WC predicts that ScV2 (space group P6/mmm) (+3% biaxial strain in the (0001) plane) has a near-Fermi-level density of states (DOS, window half-width ≈ 0.2 eV) of 1.067 states/eV per atom and an average band velocity magnitude at E$_{F}$ of 2.611 10⁵ m/s.

SevenNet-0 (machine-learned potential) predicts that Ru$_{5}$Pt$_{3}$ (space group C2/m, no. 12) has a lowest zone-center optical phonon frequency (negative if imaginary) of -104.5 cm⁻¹.

PET-MAD-S 1.6 (machine-learned potential) gives AgCdAlTe$_{3}$ (space group Cm, no. 8) (ε$_{biax}$ = +1.6% in the (001) plane, all other strains zero) an energy relative to the unstrained structure of 4.771 meV per atom and an average in-plane normal stress (+ tensile, − compressive) of 1.428 GPa.

r2SCAN+rVV10 gives Ge4SiC3 (space group Pmm2) (at 8 GPa) a lattice constant a of 3.352 Å, a unit-cell edge length b of 5.886 Å, a c-axis lattice parameter of 5.883 Å, a crystal density of 5.073 g/cc, a mean nearest-neighbor separation of 1.898 Å and a smallest first-neighbour distance of silicon of 1.919 Å.

r²SCAN predicts that Cd$_{3}$MnS$_{3}$Se (space group P4/mmm, no. 123) (remark: not the ground state) has a calculated energy band gap of 0.00 eV.

HSE06 gives CdZn4S2Se3 (space group R3m) (-1.2% biaxial strain in the (0001) plane) a strain perpendicular to the (0001) plane of 0.772 %.

HSE06 gives SrPb2Te3 (space group P-3m1) (on the lattice of SrSn2Te3) an elastic stiffness c13 of 37.84 GPa, an elastic stiffness c33 of 68.13 GPa, an elastic stiffness c44 of 42.13 GPa, a ν (Hill average) of 0.270, a longitudinal wave velocity of the polycrystalline aggregate of 3.370 km s⁻¹ and a S-wave velocity of the polycrystalline material of 1.891 km s⁻¹.

When unstrained Ga2S3 (α, monoclinic, Cc) is measured, the optical gap is 3.44 eV. HSE06 gives digallium trisulfide (Ga$_{2}$S$_{3}$) (space group Cm, no. 8) (+1.6% uniaxial deformation along [001]) a calculated minimum vertical band gap of 2.597 eV.

r2SCAN+SOC predicts that Pd6AlBi (space group Amm2) (remark: doubtful: it includes the strain energy of another functional's geometry) has a formation energy from the elements of -0.41 eV/atom.

PET-OMat-S (machine-learned potential) gives HfPdSb (space group P-62m, no. 189) (remark: without LO-TO splitting) a highest optical phonon frequency at Γ of 197 cm⁻¹.

GGA-PBEsol gives MgVBr$_{6}$ (space group R-3, no. 148) (ε$_{biax}$ = +3% in the (0001) plane, all other strains zero) a net magnetic moment μ of 0.12 μB/atom.

HSE06 predicts that MgCu$_{2}$SiSSe$_{3}$ (space group Cm, no. 8) (+0.8% equibiaxial strain in (001)) has an electron effective mass m* of 0.19 m_e.

GGA-PBEsol gives Hf2B3 (space group Cmcm) a R(589 nm) of 46.82 %, a n at 589 nm of 3.449 and a n at 193 nm of 2.055.

r2SCAN+rVV10 predicts that MnInSi (space group Pnma) has an average volume per atom of 14.7 Å³/atom.

GGA-PBEsol gives Sr$_{2}$Pd$_{3}$CuBi$_{4}$ (space group P-4m2, no. 115) (remark: without LO-TO splitting) a highest optical phonon frequency at Γ of 163 cm⁻¹.

HSE06+BSE gives silicon(IV) fluoride (SiF$_{4}$) (space group C2/c, no. 15) an electron–hole binding energy of the lowest direct excitonic state of 3.300 eV, an energy of the first bright exciton of 8.074 eV and a refractive index at λ = 589 nm from the Bethe–Salpeter equation of 1.358.

GGA-PBEsol gives LuFeZn$_{4}$ (space group F-43m, no. 216) (remark: without LO-TO splitting) a highest optical phonon frequency at Γ of 330 cm⁻¹.

MS2 gives ScAg$_{3}$As$_{2}$O$_{8}$ (space group C2/m, no. 12) (ε$_{biax}$ = +2.4% in the (100) plane, all other strains zero) an electron effective mass m* of 0.37 m_e.

PET-OMat-S (machine-learned potential) gives RuAg2O2F4 (space group C2/m) (-1% biaxial strain in the (010) plane) (remark: doubtful: it relaxed to a cell whose proportions differ from the given one's by over 8%) an energy relative to the unstrained structure of 0.111 meV per atom and an average in-plane normal stress (+ tensile, − compressive) of -0.129 GPa.

MACE-MPA-0 (machine-learned potential) gives AlNbCN (space group C2/m, no. 12) a G$_{VRH}$ of 101.4 GPa, a Young's modulus (Voigt–Reuss–Hill average) of 267.5 GPa, a ν (Hill average) of 0.319, a longitudinal wave velocity of the polycrystalline aggregate of 8.124 km s⁻¹, a S-wave velocity of the polycrystalline material of 4.188 km s⁻¹ and a Θ$_{D}$ (elastic) of 638.0 K.

Measurements on Al (cubic, Fm-3m) find a density of 2.7 g/cm³ (293 K). r²SCAN gives hcp aluminium a c-axis lattice parameter of 4.631 Å and a crystal density of 2.808 g/cc.

r²SCAN gives LaZrPd$_{6}$ (space group P4/mmm, no. 123) a formation energy from the elements of -0.84 eV/atom.

PET-OMat-S (machine-learned potential) predicts that Cd$_{4}$HgSe$_{5}$ (space group I4/mmm, no. 139) (remark: without LO-TO splitting) has a highest optical phonon frequency at Γ of 138 cm⁻¹.

rVV10 gives C$_{9}$H$_{9}$ClO$_{3}$ (space group P2$_{1}$, no. 4) (under 2 GPa pressure) (remark: doubtful) an electron effective mass m* of 4.89 m_e.